DFT results

| Crystal | Symmetry | Case | Method | Result |
|---|---|---|---|---|
| hexagonal Hf₆Zr₃Mo₄Ni | P6₃/mmc | - | PBE | lattice parameter a 8.734 Å; c 8.416 Å |
| orthorhombic Cu₃CSe | Amm2 | uniaxial strain ∥ [010]: -1.6% | PBE | lattice parameter a 3.996 Å; cell length b 6.036 Å; c 5.396 Å; density 7.185 g/cm3; average nearest-neighbor distance ⟨d_NN⟩ 2.118 Å; shortest Cu–neighbor distance in the first coordination shell 2.018 Å |
| orthorhombic RbFeInF₆ | Imma | - | PBE+U | lattice parameter a 7.481 Å; cell length b 7.940 Å; c 11.08 Å |
| tetragonal CoZnRhO₄ | P4₁22 | - | PBE+U | lattice parameter a 6.070 Å; c 8.517 Å |